Simulation summary

## Rb₄PuF₁₀ (P4/m, No. 83)
DFT (r2SCAN) results
magnetisation μ0M: 0.079 T